* Ba2CaIrO6 (Fm-3m), +1.6% uniaxial strain along [001]: r2SCAN (remark: not the ground state) largest on-site spin moment 0.000 Bohr magnetons
* Hf2Ti3C5 (R-3m), -0.5% biaxial strain in the (0001) plane: PET-MAD-S 1.6 (machine-learned potential) ΔE vs. the undeformed cell 0.922 meV/atom, average in-plane stress (tensile positive) -2.660 GPa